Computed values

At the DFT (r2SCAN) level, In5Sn2Bi [Pbam] shows a free-carrier plasma energy without interband screening of 5.10 eV, a lowest bare plasma energy over all polarisations of 3.90 eV, a lowest bulk plasmon energy of 11.78 eV, a plasmonic figure of merit −ε′/ε″ at 633 nm of 0.80, a solar absorptance of an opaque sample of 22 % and a daylight transmittance of a 10 nm film of 14 %.

At the r2SCAN+rVV10 shifted to the HSE06 gap level, KSiSe3 [P-1] shows a refractive index extrapolated to infinite wavelength of 2.44, an optical dielectric constant of 5.94, a real refractive index (589 nm) of 2.75, a long-wavelength birefringence of 0.597, a double refraction for 589 nm light of 1.065 and a lowest photon energy with direct absorption coefficient α_dir ≥ 1 μm⁻¹ of 2.50 eV.

According to DFT (r2SCAN), Ta2Co3Au2 [R-3m] has a CIELAB lightness L* of 77, a CIE a* of 2, a yellowness (b*) of 2 and a C* of 3.

According to DFT (r2SCAN), PdCuAg2 [F-43m] has an Im ε_inter at ħω = 3 eV of 7.9 and an Im ε_inter at ħω = 5 eV of 3.8.

According to DFT (r2SCAN), Sc4GaGeO [Cmcm] has an electronic density of states at the Fermi level N(E_F) of 0.61 per eV per atom.

At the DFT (r2SCAN) level, ScTi5In2 [Amm2] shows a resistivity–mean free path product along the worst axis of 32.6 ×10⁻¹⁶ Ω m² and a spin polarization of the current of -22 %.

At the DFT (r2SCAN) level, Sc2Au3Al [P-3m1] shows a C11 of 171 GPa, a C12 of 104 GPa, a C13 of 87.7 GPa, a C33 of 178 GPa, a C44 of 17.4 GPa and a C14 of 5.2 GPa.

At the DFT (r2SCAN) level, Na2BaSiO4 [I-42m] shows an electron density-of-states effective mass of 0.44 m0, an effective density of states at the conduction band edge at 300 K of 7.4e+18 cm⁻³, a gap to the next-higher conduction band of 0.80 eV, a hole effective mass m_h* of 4.7 m0, a m*_DOS,h of 5.2 m0 and a N_V (300 K) of 2.9e+20 cm⁻³.

According to r2SCAN shifted to the HSE06 gap, RbAg2ZnF5 [Immm] has a refractive index n_a at 589 nm of 1.62, a refractive index along the b axis at 589 nm of 1.62 and an index of refraction along c at a wavelength of 589 nm of 1.64.

According to DFT (r2SCAN), YScCo2Ge2 [P-3m1] has an Im ε_inter at ħω = 0.5 eV of 26, an Im ε_inter at ħω = 0.75 eV of 22, an Im ε_inter at ħω = 1 eV of 19, an Im ε_inter at ħω = 1.25 eV of 16, an Im ε_inter at ħω = 1.5 eV of 16 and an Im ε_inter at ħω = 2 eV of 14.

At the DFT (r2SCAN) level, Y4MgGa3 [P4/mmm] shows a reflectivity for light of wavelength 450 nm of 58 %, a reflectivity for light of wavelength 550 nm of 60 %, a reflectivity for light of wavelength 633 nm of 59 % and a reflectivity for light of wavelength 650 nm of 59 %.

According to r2SCAN+rVV10, Cs4NpS4 [I-42m] has an electron density-of-states effective mass of 19 m0, an effective density of states at the conduction band edge at 300 K of 2.1e+21 cm⁻³, an energy offset of the next same-spin conduction band of 0.10 eV, a hole effective mass m_h* of 44 m0, a m*_DOS,h of 19 m0 and a N_V (300 K) of 2e+21 cm⁻³.